Calculated properties

DFT (PBEsol) run on cubic ordered Cs0.25K0.75I in Pm-3m, no. 221 finished: K_0 = 11 GPa